[r2SCAN] K4SnO4 in P-1: incompressibility = 39 GPa
[r2SCAN+rVV10] tetragonal scandium titanium phosphide ScTiP in P4/nmm: incompressibility = 129 GPa
[r2SCAN+rVV10] cubic gadolinium yttrium oxide Gd3YO6 in Ia-3: incompressibility = 146 GPa
[r2SCAN] cubic rhodium tin boride Rh3SnB in Pm-3m: incompressibility = 216 GPa
[r2SCAN+rVV10] orthorhombic HgCdAsI in Pmma: incompressibility = 27 GPa
[r2SCAN] tetragonal calcium nickel germanide CaNiGe3 in I4mm: incompressibility = 88 GPa
[r2SCAN] Ba4Nb2O9 in P63/m: incompressibility = 81 GPa
[r2SCAN+U+rVV10] monoclinic cobalt aluminum oxide CoAlO3 in P21/m: incompressibility = 176 GPa